Calculated properties

formula  symmetry  case  theory  remark  result
alpha-quartz silica  P3221  phosphorus dopant on a silicon site, charge 0, spin 1/2, about C2 symmetry, nucleus: Si with 4 O at 1.60 to 1.62 Å, 4.5 Å from the atom with the most spin, mean of 2 alike  DFT-HSE06  this charge is never the stable one; the isotropic part lacks core polarization  isotropic ²⁹Si hyperfine coupling a 0.65 MHz; axial ²⁹Si hyperfine coupling b (A∥ = a + 2b) -0.18 MHz
S atom loss from gaseous MoSCl3 to form MoCl3  -  -  r²SCAN-D4//ωB97X-D3(BJ)  not checked against measurements  bond dissociation energy at 0 K 4.33 eV
the gas-phase dissociation OBr2 → BrO + Br  -  -  r²SCAN-D4//ωB97X-D3(BJ)  not checked against measurements  bond dissociation energy at 0 K 1.20 eV
rutile titanium dioxide  P42/mnm  titanium monovacancy, charge -3, spin 1/2, about C1 symmetry, nucleus: O with 3 Ti at 1.94 to 2.00 Å, 2.45 Å from the atom with the most spin  DFT-HSE06  this charge is never the stable one  principal ¹⁷O hyperfine value (smallest in size) -4.96 MHz; principal ¹⁷O hyperfine value (middle in size) -5.22 MHz; principal ¹⁷O hyperfine value (largest in size) -59.5 MHz; core-polarization part of the isotropic ¹⁷O hyperfine coupling 15.5 MHz